| formula | symmetry | case | theory | remark | result |
|---|---|---|---|---|---|
| Mo2Al(01-11) surface | P-3m1 | - | DFT-r2SCAN | on (01−11), with the saddle 0.18 eV below the gas | dissociative adsorption barrier of gas-phase N2 (r2SCAN) 0.00 eV |
| Hf3CuO | Cmcm | (010) surface | DFT-r2SCAN | on (010), with the saddle 3.29 eV below the gas | dissociative adsorption barrier of gas-phase N2 (r2SCAN) 0.00 eV |
| Zr4BN3(100) surface | Pm-3m | - | DFT-r2SCAN | on the Zr2BN side of (100), next to B and Zr | dissociative adsorption barrier of gas-phase N2 (r2SCAN) 0.96 eV; N2 dissociated-state energy with the fragments next to each other (r2SCAN meta-GGA) -2.82 eV |
| Th2Ir5B4(010) surface | Fmmm | - | DFT-r2SCAN | on the Th2Ir side of (010), with the saddle 0.55 eV below the gas | dissociative adsorption barrier of gas-phase N2 (r2SCAN) 0.00 eV |
| ScCu2Si2(103) surface | I4/mmm | - | DFT-r2SCAN | on (103), next to Sc and Si | dissociative adsorption barrier of gas-phase N2 (r2SCAN) 0.92 eV; N2 dissociation barrier relative to the adsorbed molecule at the r2SCAN level 1.29 eV; ETS(N2 dissociation, r²SCAN) 0.918 eV |
| Tm3InN | Pm-3m | (100) surface | DFT-r2SCAN | on the Tm2N side of (100), with the saddle 2.31 eV below the gas | dissociative adsorption barrier of gas-phase N2 (r2SCAN) 0.00 eV |
| Gd2Co2AlC | Immm | (011) surface | DFT-r2SCAN | on (011), with the saddle 1.68 eV below the gas | dissociative adsorption barrier of gas-phase N2 (r2SCAN) 0.00 eV |
| Co7Pt(0001) surface | P-6m2 | - | DFT-r2SCAN | on the Co side of (0001), next to Co | dissociative adsorption barrier of gas-phase N2 (r2SCAN) 1.33 eV; N2 dissociation barrier relative to the adsorbed molecule at the r2SCAN level 1.81 eV; ETS(N2 dissociation, r²SCAN) 1.327 eV; N2 dissociated-state energy with the fragments next to each other (r2SCAN meta-GGA) 1.03 eV |